Simulation summary

Within rVV10, CuAu-ordered copper gallium diselenide is found to have a lowest optical phonon at the zone centre (negative if imaginary) of 62.85 cm⁻¹.
Within PBEsol, trigonal Pd-Ga compound Pd2Ga3 (P-3m1, #164) (keeping the Pd2Al3 lattice) is found to have a lowest optical phonon at the zone centre (negative if imaginary) of 102.0 cm⁻¹.